rVV10 gives L12 Cu3Al a near-Fermi-level density of states (DOS, window half-width ≈ 0.2 eV) of 0.308 states/eV per atom and a Fermi velocity averaged over the Fermi surface of 10.61 10⁵ m/s.

SevenNet-l3i5 (machine-learned potential) predicts that Cu2InGaSe4 (I-42m) has a lowest ω_opt(Γ) (< 0 if imaginary) of 54.68 cm⁻¹.

PBEsol gives ZnCd3RbPAs2 (Pmm2) a volume per atom of 24 A^3/atom.

r2SCAN gives Ag2Ni3Sn2 intermetallic (R-3m) a volume per atom of 16 A^3/atom.

HSE06 gives Bi2ZnCuY2O2 (P-4m2) (remark: without LO-TO splitting) a highest optical phonon frequency at Γ of 493 cm⁻¹.

evGW0@r2SCAN gives SnInYSrO6 (R3) a theoretical VBM–CBM gap of 4.3 eV.

r2SCAN predicts that AlIn2BSb4 (Amm2) has a theoretical density of 5.381 g/cm³, an avg. NN distance r_NN of 2.539 Å, a lattice constant a of 4.314 Å, a lattice constant b of 8.649 Å, a c-axis length of 12.48 Å and a mean first-shell distance ⟨R⟩ for the Sb site of 2.558 Å.

r2SCAN gives LaZr3 (P4/mmm) a formation energy per atom of 0.1 eV per atom.

evGW0@r2SCAN gives kesterite SnZnCu2S4 ([001] axis strained uniaxially by +1%) a theoretical direct band gap of 1.018 eV.

MACE-MPA-0+D3(BJ) (machine-learned potential) gives ordered Cd0.4Zn0.6Se0.6Te0.4 (R3m) (remark: without LO-TO splitting) a highest optical phonon frequency at Γ of 225 cm⁻¹.

HSE06 gives ordered Ge0.5Si0.5C (R3m) (under 15 GPa pressure) a theoretical VBM–CBM gap of 1.0 eV.

GW (G0W0@r2SCAN) predicts that the sodium rhodium telluride NaRhTe2 (P-3m1) has a theoretical direct band gap of 1.068 eV.

r2SCAN+D3(BJ)-ATM gives the strontium gallium aluminum sulfide SrGaAlS4 (P4/nbm) a static dielectric constant κ of 8.

AM05 predicts that the vanadium niobium nitride V3NbN4 (Pmm2) has a near-Fermi-level density of states (DOS, window half-width ≈ 0.2 eV) of 0.163 states/eV per atom.

MACE-MPA-0 (machine-learned potential) gives the strontium silver antimonide SrAgSb (P-6m2) a formation energy per atom of -0.7 eV per atom.

HSE12 gives Pd2CuSn4 intermetallic (R-3m) a near-Fermi-level density of states (DOS, window half-width ≈ 0.2 eV) of 0.274 states/eV per atom.